* surface reaction Ir(CH₂CHCH₂)(CO)₃_ads → Ir(CH₂CCH₂)(CO)₃_ads + H_ads on Ir(211) with 7.7 × 10¹⁴ cm⁻² of preadsorbed O, A = 1.82 nm²: harmonic transition-state theory on r2SCAN+rVV10//rev-vdW-DF2 (remark: the same calculation in rev-vdW-DF2 missed its lab check on clean surfaces' barriers; an adsorbed state may be short-lived; it may split as it lands; the barrier may be too high, as the path starts above the reactants' lowest state; may be too fast, as any rise to the separated fragments isn't counted) log10 of the forward rate constant in s⁻¹ (200 °C) 6.8, log10 of the forward rate constant in s⁻¹ (300 °C) 7.8, log10 of the forward rate constant in s⁻¹ (400 °C) 8.6
* the reaction CH3OH* → CH2OH* + H* on Rh(111) precovered with 1.9 (MeCp) per nm², 1.57 nm² cell: harmonic transition-state theory on RPBE//rev-vdW-DF2 log10 of the forward rate constant in s⁻¹ (200 °C) 3.5, log10 of the forward rate constant in s⁻¹ (300 °C) 4.9, log10 of the forward rate constant in s⁻¹ (400 °C) 5.9, log10 of the backward rate constant in s⁻¹ (300 °C, per site at unit coverages) 8.7